Simulation summary

Task: estimate the r2SCAN result for Cu_Mg in rock-salt magnesium oxide (neutral, 1 unpaired electron).
Answer: Cu–O distance to the 2 nearest O neighbors 2.04 Å, stretching force constant between copper and each of its 2 nearest oxygen atoms 3.3 eV/Å², Cu–O distance (3rd to 6th nearest O atoms) 2.16 Å and radial force constant per pair for the 3rd to 6th shortest Cu–O distances 1.5 eV/Å²